{"compound": "4H-SiC(11-20), clean before adsorbing 29.8 F nm⁻²", "system": "removal of one surface atom as CF4(g), simulation cell with a 1.07 nm² cross-section parallel to the surface", "method": "r²SCAN+rVV10", "remark": "not checked against measurements; a rebuilt layer, which a real surface needn't reach; an upper bound; not fully relaxed", "minimum removal energy over the sites sampled, any ligands coming from the surface [eV]": 9.13}